RbLaSiS4 (Pnma, #62) by r2SCAN+rVV10 shifted to the HSE06 gap => long-wavelength refractive index 2.16, ε∞ 4.66, n(589 nm) 2.24, long-wavelength birefringence 0.061, Δn(589 nm) 0.076, Abbe value 19
K2LiAgSe2 (Ibam, #72) by r2SCAN+rVV10 shifted to the HSE06 gap => long-wavelength refractive index 2.17, ε∞ 4.69, n(589 nm) 2.32, long-wavelength birefringence 0.013, Δn(589 nm) 0.031, photon energy at which the direct absorption coefficient reaches 1 μm⁻¹ 2.46 eV